First-principles data

HSE06 predicts that the (010) face of kappa-Al$_{2}$O$_{3}$ (outermost layer O, subsurface half a layer of O and Al, from the bulk band edges) has an ionization energy of 9.13 eV. r2SCAN+rVV10 gives the (20-1) face of Sn$_{2}$Te$_{5}$ (C2/m) (outermost layer Te, subsurface Te and Sn, from the bulk band edges) an ionization energy of 4.66 eV. r²SCAN predicts that the (001) face of double perovskite YbSr$_{2}$SbO$_{6}$ (outermost layer 2 O, subsurface YbSb, from the bulk band edges) has an ionization energy of 5.35 eV. HSE06 predicts that the (001) face of Sr$_{2}$CaB$_{2}$O$_{6}$ (C2/m) (outermost layer Sr, subsurface 2 O, from the bulk band edges) has an ionization energy of 5.59 eV. r2SCAN+rVV10 gives the (101) surface of AgGaTeSe (I212121) (ending in Te over Ga, from the bulk band edges) an ionization energy of 5.43 eV. HSE06 gives the (100) face of Zn$_{3}$HgS$_{4}$ (Pmn2$_{1}$) (outermost layer S, subsurface 2 Zn, from the bulk band edges) an ionization energy of 6.59 eV. r2SCAN+rVV10 gives the (001) face of WCs$_{2}$S$_{4}$ (Pnma) (outermost layer Cs, subsurface 2 S, from the bulk band edges) an ionization energy of 5.22 eV. HSE06 gives the (31-1) face of SnMn$_{2}$Sr$_{2}$O$_{8}$ (C2/m) (outermost layer 2 O, subsurface Mn, from the bulk band edges) an ionization energy of 6.67 eV. r²SCAN predicts that the (11-20) face of Ga$_{4}$ZnAs$_{4}$S (R3m) (outermost layer Ga4ZnAs4S, subsurface Ga4ZnAs4S, from the bulk band edges) has an ionization energy of 5.08 eV. r2SCAN+U predicts that the (010) face of WYBa$_{2}$O$_{6}$ (C2/m) (outermost layer O, subsurface 2 Ba, from the bulk band edges) has an ionization energy of 1.90 eV. HSE06 gives the (100) surface of Ba2La2Se5 (Cmce) (ending in Ba over 2 Se, from the bulk band edges) an ionization energy of 3.15 eV. r2SCAN+rVV10 gives the (101) surface of Ba2HfS4 (I4/mmm) (ending in half a plane of S over Ba, from the bulk band edges) an ionization energy of 4.90 eV.